First-principles data

Compound  Symmetry  Case  Method  Remark  Result
CsY3Bi2Se2  R-3m  -  r²SCAN+rVV10  -  mean surface energy of the equilibrium shape 0.53 J/m²; share of the equilibrium shape on its main form of face 64 %; flatness of the equilibrium shape 1.28; elongation of the equilibrium shape 1; sphericity of the equilibrium shape 0.85; formation energy of a 5 nm particle -1.425 eV per atom
ScS₂  Immm, no. 71  -  r²SCAN  -  density 3.11 g/cm³; energy above competing phases 111 meV/atom; cohesive energy 5.03 eV/atom
KGaO₂  I4̄2d, no. 122  -  r²SCAN  -  distance from the electrons' edge to the other spin's 0.00 eV; electrons' distance to the next band at their edge 3.77 eV; holes' least distance to the next band, among the states near their edge 0.13 eV; hole mass in the lightest direction 2.61 mₑ; hole mass in the heaviest direction 5.82 mₑ; distance from the holes' edge to the other spin's 0.00 eV
Li₃Ir  P6̄m2, no. 187  -  r²SCAN+rVV10  -  volume 15 Å³/atom
Mg₂Zr₂C  P3̄m1, no. 164  -  r²SCAN  -  calculated band gap 0.0 eV
LiZn₃InS₅  I4̄, no. 82  -  r²SCAN+rVV10  -  volume 20 Å³/atom
MgCd₂Zn₂Se₅  I4̄m2, no. 119  -  r²SCAN+rVV10  -  energy of formation -0.9 eV/atom
Gd(OH)Se  P2₁/m, no. 11  neutral gadolinium monovacancy  r²SCAN  -  change of the net moment by a vacancy 8 μB
HfCu₄Al₈  I4/mmm, no. 139  -  r²SCAN  -  net moment 0.0 μB/atom
Zr₃N₄  C2/c, no. 15  -  r²SCAN  -  net moment 0.0 μB/atom
Zr₄Ni₄SnGe₃(210) slab  P4̄3m, no. 215  NSP calculation  r²SCAN+rVV10  may be polar  surface energy 2.5 J/m2
Ca₁₆Si₃Sb₂Te₇  P1, no. 1  -  HSE  -  calculated least direct gap 1.71 eV; calculated band gap with spin-orbit coupling 1.52 eV
NdCu₂O₄(010) slab  C2/c, no. 15  -  r²SCAN  -  surface energy 1.4 J/m2
Ac2Ti3O9  I4/mcm  -  r²SCAN  -  energy of formation -3.6 eV/atom
Ca₂Lu₂O₅  R3̄m, no. 166  -  HSE  -  volume 14 Å³/atom
Cu4O4N  P-1  -  r²SCAN+U+rVV10  -  density 5.27 g/cm³; energy above competing phases 122 meV/atom